Calculated properties

Within r2SCAN+rVV10, monoclinic ordered K₀.₂Na₀.₈Cl (space group C2/m, No. 12) is found to have a crystal density of 2.20 g/cm³, an energy above the lowest-energy combination of other phases of 18 meV atom⁻¹ and a cohesive energy of 3.36 eV/atom.
trigonal Cs₂PdC₂ (space group P3̄m1, No. 164) was studied in r2SCAN, where its crystal density equals 4.47 g/cm³, its energy above the lowest-energy combination of other phases equals 0 meV atom⁻¹ and its cohesive energy equals 4.19 eV/atom.
Within PBEsol, trigonal PdIn₂Te₃ (space group P3̄m1, No. 164) is found to have a crystal density of 7.63 g/cm³ and an electronic DOS g(E_F) of 0.55 per eV per atom.
rhombohedral CoAlO₃ (space group R3c, No. 161) was studied in r2SCAN, where its crystal density equals 5.24 g/cm³, its energy above the lowest-energy combination of other phases equals 12 meV atom⁻¹ and its cohesive energy equals 5.67 eV/atom.
rhombohedral LiNbWO₆ (space group R3, No. 146) was studied in r2SCAN+rVV10, where its crystal density equals 6.12 g/cm³, its energy above the lowest-energy combination of other phases equals 14 meV atom⁻¹ and its cohesive energy equals 6.37 eV/atom.
Within r2SCAN, NaAgI2 (space group Pmn21) is found to have a crystal density of 4.04 g/cm³, an energy above the lowest-energy combination of other phases of 49 meV atom⁻¹ and a cohesive energy of 2.46 eV/atom.
Within r2SCAN, tetragonal ordered PdHg₀.₅Zn₀.₅ (space group P4/mmm, No. 123) is found to have a crystal density of 12.65 g/cm³, a cohesive energy of 2.95 eV/atom and an electronic DOS g(E_F) of 0.217 per eV per atom.
tetragonal Pd₃AuTl₂Se (space group P4/nmm, No. 129) was studied in r2SCAN+rVV10, where its crystal density equals 12.14 g/cm³, its energy above the lowest-energy combination of other phases equals 48 meV atom⁻¹, its cohesive energy equals 3.78 eV/atom and its electronic DOS g(E_F) equals 0.44 per eV per atom.